First-principles data

Calculations on Hf3O (P6322, no. 182) with PBEsol yield a D(E) averaged from about 0.4 eV below to about 0.4 eV above EF of 0.552 states/eV per atom. Calculations on Ti2MoWC2 (P3m1) (1 + 1 superlattice) with BLYP yield a D(E) averaged from about 0.4 eV below to about 0.4 eV above EF of 0.533 states/eV per atom.